Computed values

Compound; Symmetry; Method; Remark; Alloy formation enthalpy from the Pnma parent compounds Ba2SiO4 and Pb2SiO4 [meV atom⁻¹]
Ba3Pb5Si4O16; Pm, #6; PBEsol; doubtful: the cell and its end members may not have kept one structure; -15.89
BaPb7Si4O16; Pm, #6; WC; doubtful: it includes the strain energy of another functional's geometry; -5.341